Simulation summary

[GGA-PBEsol] orthorhombic Cl3 H1 Rb4 [Cmmm], at a pressure of 4 GPa: lowest optical phonon frequency at Γ (imaginary shown as negative) = 26.18 cm⁻¹, average high-frequency dielectric constant = 2.697, polarization-averaged long-wavelength refractive index = 1.642
[HISS+SOC] tetragonal Ag2 Be1 Ge1 Se4 [I-4]: calculated smallest valence-to-conduction band gap at the same k-point = 2.219 eV, m_h* (harmonic average over directions) = 0.364 m0
[r²SCAN] SrGa4O7 [C2/c], +0.8% uniaxial strain along [001]: strain energy E_s = 0.408 meV per atom, σ_uniaxial (tensile > 0) = 1.153 GPa
[r²SCAN] hexagonal Na1 Rb1 Te1 [P-62m]: CBM effective mass = 0.24 m0
[PBEsol0] orthorhombic BaSi2: calculated VBM–CBM gap = 1.96 eV; vs lab value: band gap = 1.3 eV
[LDA] rhombohedral Hg1 Mg2 Se5 Zn2 [R3m]: m_h* (harmonic average over directions) = 0.199 m0
[GGA-PBEsol] Ag5AuCu2 [I4/mmm]: calculated VBM–CBM gap = 0.00 eV
[evGW0@r2SCAN] LiCdPO4 [I-4]: calculated smallest valence-to-conduction band gap at the same k-point = 7.079 eV
[HSE06+D3] S [C2221]: a-axis lattice constant = 5.418 Å, cell length b = 8.520 Å, c-axis lattice parameter = 4.854 Å, crystal density = 1.901 g cm⁻³, mean nearest-neighbour (NN) spacing = 2.004 Å, shortest S–neighbor distance in the first coordination shell = 2.004 Å; vs lab value: S (S8 molecular solid, Fddd): density = 2.07 g/cm³ (298 K)
[DD-r2SCANH] PNSe [I212121]: calculated smallest valence-to-conduction band gap at the same k-point = 3.488 eV
[MACE-MPA-0 (machine-learned potential)] tetragonal Co1 Hf1 Mo1 Ti1 [P4mm]: bulk modulus B_0 = 157 GPa
[HSE] Cs2MoOBr5 [I4mm]: lowest optical phonon frequency at Γ (imaginary shown as negative) = 11.56 cm⁻¹